- Pca2₁ ZrO$_2$ with 6.25% B on cation sites, compensated by vacancies on 1.56% of O sites, fully relaxed, single Zr$_{30}$B$_2$O$_{63}$ SQS: r²SCAN+rVV10 mass density 5.783 g cm⁻³, effective polar vibrational mode frequency 313 cm-1
- wurtzite-type ZnO with beryllium substituted on 8.33% of the cation sites, (0001) film, biaxial strain ε = 0%, one quasi-random cation arrangement in a Zn$_{44}$Be$_4$O$_{48}$ cell: r²SCAN+rVV10 mass density 5.683 g cm⁻³, effective IR-active phonon frequency for E ⊥ c 422 cm-1, effective polar phonon frequency for E ∥ c 401 cm-1